Calculated properties

crystal  space group  method  γ_surf [J/m^2]
Ti₃Ir₃Al₂(112̄0) slab  R3m  PBEsol  2.21